Calculated properties

[r²SCAN] monoclinic intermetallic Pd2AuCu2 in C2/m, #12: a = 8.326 Å, lattice constant b = 3.913 Å, c = 5.825 Å, theoretical density = 12.60 g/cm^3, mean nearest-neighbour (NN) spacing = 2.624 Å, lattice parameter β (conventional cell) = 131.8 °
[r²SCAN] trigonal Y3Sb2S(10-10) surface in P-3m1, #164, thickness t = 7.2 Å: surface formation energy = 1.35 J/m2
[SCAN] cubic sodium magnesium iridium hydride (NaMgIrH6) in F-43m, #216, Mn dopant on an Ir site, site fraction 1/4: net spin magnetic moment per cell = 2 μB, largest local magnetic moment (spin contribution) = 2.021 μB
[HSE06] rhombohedral manganese nickel germanide (Mn2Ni3Ge) in R-3m, #166, Sb dopant on a Ge site, site fraction 1/4: DOS near EF (about ±0.4 eV) = 0.297 states/eV per atom, spin polarisation near the Fermi level = -31.95 %, net spin magnetic moment per cell = 39.59 μB, largest local magnetic moment (spin contribution) = 4.341 μB